First-principles data

We ran r²SCAN+U on Ca3NiTiO6 [R-3c] and found that its rms displacement at 298 K (Ca, c) is 0.076 Å, its rms displacement at 298 K (Ca, perpendicular to c) is 0.078 Å, its rms displacement at 298 K (Ni, c) is 0.074 Å, its rms displacement at 298 K (Ni, perpendicular to c) is 0.091 Å, its rms displacement at 298 K (Ti, c) is 0.066 Å and its rms displacement at 298 K (Ti, perpendicular to c) is 0.067 Å.
We ran r2SCAN on Ca2WO5 [C2] and found that its rms displacement at 298 K (Ca, a) is 0.093 Å, its rms displacement at 298 K (Ca, b) is 0.091 Å, its rms displacement at 298 K (Ca, c) is 0.082 Å, its rms displacement at 298 K (W, a) is 0.072 Å, its rms displacement at 298 K (W, b) is 0.086 Å and its rms displacement at 298 K (W, c) is 0.068 Å.
When orthorhombic Cs1 Pr1 Te3 Zn1 [Cmcm, #63] is calculated with r²SCAN+rVV10, the rms displacement at 298 K (Zn, a) is 0.141 Å, the rms displacement at 298 K (Zn, b) is 0.153 Å, the rms displacement at 298 K (Zn, c) is 0.126 Å, the rms displacement at 298 K (Te, a) is 0.115 Å, the rms displacement at 298 K (Te, b) is 0.130 Å and the rms displacement at 298 K (Te, c) is 0.123 Å.
We ran r2SCAN on Mg7Si2O8(OH)6 [P63] and found that its rms displacement at 298 K (O, c) is 0.074 Å and its rms displacement at 298 K (O, perpendicular to c) is 0.078 Å.
We ran r²SCAN+U on SrMn(PO4)2 [P-3] and found that its rms displacement at 298 K (Sr, c) is 0.099 Å, its rms displacement at 298 K (Sr, perpendicular to c) is 0.108 Å, its rms displacement at 298 K (Mn, c) is 0.073 Å, its rms displacement at 298 K (Mn, perpendicular to c) is 0.058 Å, its rms displacement at 298 K (P, c) is 0.076 Å and its rms displacement at 298 K (P, perpendicular to c) is 0.063 Å.
We ran r2SCAN on orthorhombic La1 P1 S1 [Pnma, #62] and found that its rms displacement at 298 K (S, a) is 0.084 Å, its rms displacement at 298 K (S, b) is 0.079 Å and its rms displacement at 298 K (S, c) is 0.089 Å.
We ran r2SCAN on CaCu2Ge2 [I4/mmm] and found that its rms displacement at 298 K (Ca, c) is 0.100 Å, its rms displacement at 298 K (Ca, perpendicular to c) is 0.086 Å, its rms displacement at 298 K (Cu, c) is 0.093 Å, its rms displacement at 298 K (Cu, perpendicular to c) is 0.108 Å, its rms displacement at 298 K (Ge, c) is 0.089 Å and its rms displacement at 298 K (Ge, perpendicular to c) is 0.089 Å.
When tetragonal Cu1 F1 Se1 Sr1 [P4/nmm, #129] is calculated with r2SCAN, the rms displacement at 298 K (Sr, c) is 0.099 Å, the rms displacement at 298 K (Sr, perpendicular to c) is 0.090 Å, the rms displacement at 298 K (Cu, c) is 0.133 Å, the rms displacement at 298 K (Cu, perpendicular to c) is 0.175 Å, the rms displacement at 298 K (Se, c) is 0.112 Å and the rms displacement at 298 K (Se, perpendicular to c) is 0.100 Å.
When tetragonal Cr1 Fe1 Mg1 O4 [P4122, #91] is calculated with r²SCAN+U, the rms displacement at 298 K (Mg, c) is 0.068 Å, the rms displacement at 298 K (Mg, perpendicular to c) is 0.067 Å, the rms displacement at 298 K (Fe, c) is 0.061 Å, the rms displacement at 298 K (Fe, perpendicular to c) is 0.060 Å, the rms displacement at 298 K (Cr, c) is 0.055 Å and the rms displacement at 298 K (Cr, perpendicular to c) is 0.055 Å.
When monoclinic Ag2 Mg1 P2 S6 [C2/c, #15] is calculated with r²SCAN+rVV10, the rms displacement at 298 K (P, a) is 0.087 Å, the rms displacement at 298 K (P, b) is 0.088 Å, the rms displacement at 298 K (P, c) is 0.112 Å, the rms displacement at 298 K (S, a) is 0.101 Å, the rms displacement at 298 K (S, b) is 0.101 Å and the rms displacement at 298 K (S, c) is 0.128 Å.
When monoclinic Ag1 B2 Ba2 O6 [C2/m, #12] is calculated with r2SCAN, the rms displacement at 298 K (Ag, a) is 0.108 Å, the rms displacement at 298 K (Ag, b) is 0.074 Å, the rms displacement at 298 K (Ag, c) is 0.087 Å, the rms displacement at 298 K (Ba, a) is 0.105 Å, the rms displacement at 298 K (Ba, b) is 0.091 Å and the rms displacement at 298 K (Ba, c) is 0.097 Å.
When tetragonal Co1 Cr1 O6 W1 [P42nm, #102] is calculated with r²SCAN+U, the rms displacement at 298 K (Co, c) is 0.047 Å, the rms displacement at 298 K (Co, perpendicular to c) is 0.051 Å, the rms displacement at 298 K (Cr, c) is 0.049 Å, the rms displacement at 298 K (Cr, perpendicular to c) is 0.055 Å, the rms displacement at 298 K (W, c) is 0.046 Å and the rms displacement at 298 K (W, perpendicular to c) is 0.051 Å.
When orthorhombic La1 O1 [Fddd, #70] is calculated with r²SCAN+rVV10, the rms displacement at 298 K (La, a) is 0.091 Å, the rms displacement at 298 K (La, b) is 0.088 Å, the rms displacement at 298 K (La, c) is 0.088 Å, the rms displacement at 298 K (O, a) is 0.097 Å, the rms displacement at 298 K (O, b) is 0.105 Å and the rms displacement at 298 K (O, c) is 0.097 Å.
When Mg2Sc3CrS8 [R-3m] is calculated with r2SCAN, the rms displacement at 298 K (S, c) is 0.088 Å and the rms displacement at 298 K (S, perpendicular to c) is 0.093 Å.
When monoclinic Ca2 O6 Ta1 W1 [P21/c, #14] is calculated with r²SCAN+U, the rms displacement at 298 K (W, a) is 0.053 Å, the rms displacement at 298 K (W, b) is 0.051 Å, the rms displacement at 298 K (W, c) is 0.053 Å, the rms displacement at 298 K (O, a) is 0.081 Å, the rms displacement at 298 K (O, b) is 0.081 Å and the rms displacement at 298 K (O, c) is 0.084 Å.
We ran r²SCAN+rVV10 on monoclinic Ba6 S1 Te5 [C2/m, #12] and found that its rms displacement at 298 K (Ba, a) is 0.115 Å, its rms displacement at 298 K (Ba, b) is 0.115 Å, its rms displacement at 298 K (Ba, c) is 0.115 Å, its rms displacement at 298 K (Te, a) is 0.114 Å, its rms displacement at 298 K (Te, b) is 0.114 Å and its rms displacement at 298 K (Te, c) is 0.114 Å.
When warwickite-type MgScO(BO3) is calculated with r2SCAN, the rms displacement at 298 K (Mg, a) is 0.071 Å, the rms displacement at 298 K (Mg, b) is 0.079 Å, the rms displacement at 298 K (Mg, c) is 0.074 Å, the rms displacement at 298 K (Sc, a) is 0.066 Å, the rms displacement at 298 K (Sc, b) is 0.062 Å and the rms displacement at 298 K (Sc, c) is 0.077 Å.
When monoclinic Ba6 S2 Se1 Te3 [C2/m, #12] is calculated with r²SCAN+rVV10, the rms displacement at 298 K (Se, a) is 0.110 Å, the rms displacement at 298 K (Se, b) is 0.111 Å, the rms displacement at 298 K (Se, c) is 0.112 Å, the rms displacement at 298 K (S, a) is 0.114 Å, the rms displacement at 298 K (S, b) is 0.114 Å and the rms displacement at 298 K (S, c) is 0.115 Å.
When monoclinic Au1 Cr1 Se4 [P2/m, #10] is calculated with r2SCAN, the rms displacement at 298 K (Au, a) is 0.114 Å, the rms displacement at 298 K (Au, b) is 0.079 Å, the rms displacement at 298 K (Au, c) is 0.085 Å, the rms displacement at 298 K (Cr, a) is 0.085 Å, the rms displacement at 298 K (Cr, b) is 0.079 Å and the rms displacement at 298 K (Cr, c) is 0.090 Å.
When ZrRuP [Pnma] is calculated with r2SCAN, the rms displacement at 298 K (P, a) is 0.064 Å, the rms displacement at 298 K (P, b) is 0.061 Å and the rms displacement at 298 K (P, c) is 0.070 Å.
When orthorhombic Ba1 H9 Re1 [Cmcm, #63] is calculated with r2SCAN, the rms displacement at 298 K (H, a) is 0.203 Å, the rms displacement at 298 K (H, b) is 0.212 Å and the rms displacement at 298 K (H, c) is 0.197 Å.
We ran r2SCAN on orthorhombic F5 O2 Sc3 [Pnma, #62] and found that its rms displacement at 298 K (F, a) is 0.089 Å, its rms displacement at 298 K (F, b) is 0.094 Å and its rms displacement at 298 K (F, c) is 0.089 Å.
When tetragonal Ag5 O4 P1 Te1 [P4/nmm, #129] is calculated with r2SCAN, the rms displacement at 298 K (Ag, c) is 0.133 Å, the rms displacement at 298 K (Ag, perpendicular to c) is 0.150 Å, the rms displacement at 298 K (P, c) is 0.108 Å, the rms displacement at 298 K (P, perpendicular to c) is 0.094 Å, the rms displacement at 298 K (O, c) is 0.127 Å and the rms displacement at 298 K (O, perpendicular to c) is 0.114 Å.
When monoclinic Ba1 Br2 O6 [C2/c, #15] is calculated with r2SCAN, the rms displacement at 298 K (Ba, a) is 0.104 Å, the rms displacement at 298 K (Ba, b) is 0.121 Å, the rms displacement at 298 K (Ba, c) is 0.105 Å, the rms displacement at 298 K (Br, a) is 0.106 Å, the rms displacement at 298 K (Br, b) is 0.132 Å and the rms displacement at 298 K (Br, c) is 0.113 Å.
When monoclinic I2 Te2 Th1 [C2/m, #12] is calculated with r²SCAN+rVV10, the rms displacement at 298 K (Th, a) is 0.115 Å, the rms displacement at 298 K (Th, b) is 0.105 Å, the rms displacement at 298 K (Th, c) is 0.129 Å, the rms displacement at 298 K (Te, a) is 0.149 Å, the rms displacement at 298 K (Te, b) is 0.142 Å and the rms displacement at 298 K (Te, c) is 0.160 Å.
When orthorhombic Ca1 In2 Ni1 [Cmcm, #63] is calculated with r2SCAN, the rms displacement at 298 K (Ca, a) is 0.106 Å, the rms displacement at 298 K (Ca, b) is 0.099 Å, the rms displacement at 298 K (Ca, c) is 0.106 Å, the rms displacement at 298 K (Ni, a) is 0.091 Å, the rms displacement at 298 K (Ni, b) is 0.100 Å and the rms displacement at 298 K (Ni, c) is 0.092 Å.
When BaMnAlF7 [C2/c] is calculated with r²SCAN+U, the rms displacement at 298 K (Ba, a) is 0.097 Å, the rms displacement at 298 K (Ba, b) is 0.097 Å, the rms displacement at 298 K (Ba, c) is 0.101 Å, the rms displacement at 298 K (Mn, a) is 0.112 Å, the rms displacement at 298 K (Mn, b) is 0.096 Å and the rms displacement at 298 K (Mn, c) is 0.090 Å.
We ran r²SCAN+rVV10 on Pb2Cu3O2(NO3)2(SeO3)2 [Cmc21] and found that its rms displacement at 298 K (Pb, a) is 0.119 Å, its rms displacement at 298 K (Pb, b) is 0.107 Å, its rms displacement at 298 K (Pb, c) is 0.099 Å, its rms displacement at 298 K (Cu, a) is 0.106 Å, its rms displacement at 298 K (Cu, b) is 0.100 Å and its rms displacement at 298 K (Cu, c) is 0.099 Å.
We ran r2SCAN on monoclinic Ba2 H10 Mg3 [C2/m, #12] and found that its rms displacement at 298 K (H, a) is 0.163 Å, its rms displacement at 298 K (H, b) is 0.161 Å and its rms displacement at 298 K (H, c) is 0.166 Å.
When Sr2PdIrO6 [C2/m] is calculated with r2SCAN, the rms displacement at 298 K (Ir, a) is 0.075 Å, the rms displacement at 298 K (Ir, b) is 0.055 Å, the rms displacement at 298 K (Ir, c) is 0.065 Å, the rms displacement at 298 K (O, a) is 0.100 Å, the rms displacement at 298 K (O, b) is 0.090 Å and the rms displacement at 298 K (O, c) is 0.094 Å.
We ran r²SCAN+rVV10 on tetragonal Ba3 S6 Sc2 [I4/mmm, #139] and found that its rms displacement at 298 K (Ba, c) is 0.097 Å, its rms displacement at 298 K (Ba, perpendicular to c) is 0.111 Å, its rms displacement at 298 K (Sc, c) is 0.096 Å, its rms displacement at 298 K (Sc, perpendicular to c) is 0.082 Å, its rms displacement at 298 K (S, c) is 0.118 Å and its rms displacement at 298 K (S, perpendicular to c) is 0.116 Å.
When orthorhombic Bi1 La1 O3 [Pnma, #62] is calculated with r2SCAN, the rms displacement at 298 K (La, a) is 0.084 Å, the rms displacement at 298 K (La, b) is 0.083 Å, the rms displacement at 298 K (La, c) is 0.085 Å, the rms displacement at 298 K (Bi, a) is 0.083 Å, the rms displacement at 298 K (Bi, b) is 0.109 Å and the rms displacement at 298 K (Bi, c) is 0.080 Å.